Calculated properties

Calculations on F occupying the oxygen site in a-InGaZnO4 cooled from the melt at 3 K/ps (O site originally coordinated by Ga (1.85 Å) and three Zn (2.03, 2.07 and 2.09 Å)) with HISS (remark: a learned potential made the glass; not checked against measurements; one site in one model) yield a reaction energy of filling the O vacancy (negative if favourable) (from ½F2, charge 0 when empty and +1 when filled, Fermi level at the conduction band minimum) of -4.80 eV and a reaction energy of filling the O vacancy (negative if favourable) (from ½F2, charge +2 when empty and +1 when filled, Fermi level at the conduction band minimum) of -5.07 eV.